First-principles data

r²SCAN molecular dynamics run on reconstructed a-Al2O3 surface with F, recoil ejection of F from the surface, kick along the outward normal to the F atom, which has 1 F-Al bond to the surface and is outermost, 1.11 nm² cell at 0 K, one trajectory after a recoil of 8.471 eV (remark: a learned potential made the glass) finished: force pulling the F back (at 6 fs) = 4.13 eV/Å, force pulling the F back (at 12.91 fs) = 3.52 eV/Å, force pulling the F back (at 19.71 fs) = 2.88 eV/Å, force pulling the F back (at 29.48 fs) = 1.78 eV/Å, force pulling the F back (at 41.2 fs) = 1.03 eV/Å, force pulling the F back (at 54.76 fs) = 0.55 eV/Å
HSE06 on r²SCAN geometries run on a-Ga2O3, O atom (bonded to 3 Ga; 3.57 Å from the defect) at an O vacancy (charge +2; the missing O was bonded to 3 Ga; nearest metals Ga at 1.6 Å, Ga at 2.5 Å, Ga at 2.7 Å, Ga at 3.2 Å and Ga at 3.3 Å) (remark: such values missed their lab check; a learned potential made the glass) finished: quadrupole coupling C_Q of ¹⁷O = 6.74 MHz